With GGA-PBE, we obtain for the (11-20) surface of Si2CGe [P3m1] (6.8 Å film) an ionization potential of 4.5 eV.

Calculations on cubic perovskite calcium ruthenium trioxide with PW91 yield an average DOS within approximately ±0.4 eV of the Fermi level of 0.629 states/eV per atom.

With MACE-MPA-0 (machine-learned potential), we obtain for a neutral S vacancy defect in a sheet of gallium monosulfide (Ga-rich case, periodic cell with 36 atoms) an E<sub>f</sub> of 1.3 eV.

Calculations on the (110) surface of thortveitite-type In2Ge2O7 [C2/m] (15.7 Å film) with GGA-PBE yield an E<sub>vac</sub> − E<sub>CBM</sub> of 5.6 eV.

With r2SCAN+rVV10, we obtain for an As-for-Si substitution in tetragonal HfCoNiSi<sub>2</sub> [I-4m2] (substitution level 1/10) (remark: doubtful: it includes the strain energy of another functional's geometry) a substitutional energy of 0.6 eV.

With GGA-PBE, we obtain for the (11-20) rhombohedral elemental antimony surface (film thickness 13.1 Å) a vacuum work function of 4.3 eV. In experiments on Sb (R-3m), the work function is 4.56 eV (mean of literature values, surface cleanliness less certain).

Calculations on the (101) surface of L10 NiFe [P4/mmm] (6.2 Å film) with LDA yield a total magnetic moment per atom of 1.7 Bohr magnetons per atom.

Calculations on monoclinic ordered In<sub>0.5</sub>Al<sub>0.5</sub>GaO<sub>3</sub> [Cm] with PBEsol+D3(BJ) (remark: doubtful: it includes the strain energy of another functional's geometry) yield a mixing energy relative to InGa<sub>3</sub>O<sub>6</sub> and InAl<sub>3</sub>O<sub>6</sub> in the Cm structure of 15.18 meV atom⁻¹.